Computed values

HSE06 ΔSCF on r2SCAN+rVV10 geometries run on surface-hydroxylated (0001) α-Al2O3 (areal density of bridging OH = 15.3 nm⁻²), O atom (in a molecule with no bond to the surface; bonded to C; accepting 2 H bonds from O) of intact adsorbed acetic acid, adsorbate coverage of 0.73 per nm² finished: O 1s XPS peak position on a binding-energy scale zeroed at the adsorbate-free surface's vacuum level and calibrated with one measured line = 536.61 eV, EB(O 1s) − EB(substrate O 1s) = 2.45 eV
PBEsol ΔSCF on r2SCAN+rVV10 geometries run on α-cristobalite SiO2(101) with 4.9 single silanols per nm², surface O atom (bonded to H and Si, and to Hf of the adsorbate; 0.1 Å above the adsorbate-free surface's top heavy atom) beside the adsorbed product of the step O-H* + Hf(NEtMe)4 → O-Hf(NEtMe)3* + HNEtMe, coverage 0.61 per nm² (remark: its lab check passed, but had no case like this; the product may have lower forms) finished: O 1s XPS peak position on a binding-energy scale zeroed at the adsorbate-free surface's vacuum level and calibrated with one measured line = 538.81 eV, EB(O 1s) − EB(substrate O 1s) = 0.87 eV
PBEsol ΔSCF on r2SCAN+rVV10 geometries run on OH-terminated m-HfO2(-111) (terminal OH: 2.3 nm⁻², bridging OH: 2.3 nm⁻²), surface O atom (bonded to Hf, and to Hf of the adsorbate; accepting an H bond from O; 0.2 Å above the adsorbate-free surface's top heavy atom) beside the adsorbed product of the step (O)2Hf(NMe2)2* + H2O → (O)2Hf(NMe2)(OH)* + HNMe2 (earlier: Hf(NMe2)4 binds at O-H and loses NMe2 as HNMe2, then the grafted group loses NMe2 as HNMe2 to another O-H), adsorbate coverage of 0.76 per nm² (remark: its lab check passed, but had no case like this; the product may have lower forms) finished: O 1s XPS peak position on a binding-energy scale zeroed at the adsorbate-free surface's vacuum level and calibrated with one measured line = 534.53 eV, EB(O 1s) − EB(substrate O 1s) = -0.82 eV